{"compound": "amorphous SiO2 with 4.1 OH/nm²", "system": "reaction [C5H9O2]* + HfCp(NMe2)3 → NMe2* + [C5H9O2]Hf(C5H5)(NMe2)2 (HfCp(NMe2)3 = (cyclopentadienyl)tris(dimethylamido)hafnium) at a full inhibitor layer of pivalic acid (bound by tBuCOOH + OH* → C5H9O2* + H2O; 2.8 per nm²), less one molecule per cell,, 1.45 nm² supercell, gas pressure 10 Pa", "method": "transition-state theory on rev-vdW-DF2//r²SCAN+rVV10", "remark": "not checked against measurements; from a constrained structure, not a true saddle; one patch of a glass that a learned potential made; the slab has a lower form; with estimated vibrations", "log10 of the first-order rate constant for reaction of the adsorbed species, in s⁻¹, at 250 °C": -9.0}